Simulation summary

Within r2SCAN, the bare, flat (100) face of bcc molybdenum (1×1 surface unit cell) (remark: not checked against measurements; the bare face reconstructs in a wider cell) is found to have an interband reflection fraction for electrons of 0.44. Within r2SCAN, Si-terminated C54 TiSi2(111) with a flat, clean surface (cut with its top layer 0.28 Å above the next (Si) layer, primitive surface cell, with a the shortest axis and c the longest) (remark: not checked against measurements) is found to have an interband reflection fraction for electrons of 0.44. Al₈Mo₃ (C2/m) (100) plane, Al-terminated, no roughness or adsorbates (cut with its top layer 0.37 Å above the next (Al) layer, termination variant 1, primitive surface cell, cell with β = 101°) was studied in r2SCAN (remark: not checked against measurements), where its interband reflection fraction for electrons equals 0.03. hcp Ru(0001) with an ordered adlayer of one O atom per primitive surface cell (1×1 surface unit cell) was studied in r2SCAN (remark: not checked against measurements; the layer's order was imposed; the layer has no moiré or disorder to scatter from), where its interband reflection fraction for electrons equals 0.07. Within r2SCAN, step-free, uncovered RuAl(211) surface (CsCl prototype) (1×1 surface unit cell) (remark: not checked against measurements) is found to have an interband reflection fraction for electrons of 0.41. Within r2SCAN, flat, uncovered (101) face of NiSi in the MnP structure, ending in a layer of Ni atoms (slab cut with (Si) as the second layer, 0.21 Å beneath the top one, primitive surface mesh) (remark: not checked against measurements) is found to have an interband reflection fraction for electrons of 0.37. Within r2SCAN, Al-terminated C15 Al2La(100) with a flat, clean surface (1×1 surface unit cell) (remark: not checked against measurements) is found to have an interband reflection fraction for electrons of 0.22. Within r2SCAN, Al-terminated CsCl-type NiAl(100) with an ordered adlayer of one O atom per primitive surface cell (1×1 surface unit cell) (remark: not checked against measurements; the layer's order was imposed; the layer has no moiré or disorder to scatter from) is found to have an interband reflection fraction for electrons of 0.12. flat, uncovered (100) face of ScAl in the CsCl structure, ending in a layer of Al atoms (1×1 surface unit cell) was studied in r2SCAN (remark: not checked against measurements), where its interband reflection fraction for electrons equals 0.01. Within r2SCAN, flat, uncovered (100) face of RhAl in the CsCl structure, ending in a layer of Al atoms (1×1 surface unit cell) (remark: not checked against measurements) is found to have an interband reflection fraction for electrons of 0.01. Pd/Si-terminated Fe2P-type Pd2Si(0001) with a flat, clean surface (cut with its top layer 1.75 Å above the next (Pd/Si) layer, termination variant 1, primitive surface cell) was studied in r2SCAN (remark: not checked against measurements), where its interband reflection fraction for electrons equals 0.14. Al-terminated D022 Al3Hf(001) with a flat, clean surface (1×1 surface unit cell) was studied in r2SCAN (remark: not checked against measurements), where its interband reflection fraction for electrons equals 0.12.